Calculated properties

Within SevenNet-0+D3(BJ) (machine-learned potential), CsLaS2 in R-3m (same cell size and shape as CsErS2) (remark: without LO-TO splitting) is found to have a top zone-centre optical mode of 284 1/cm.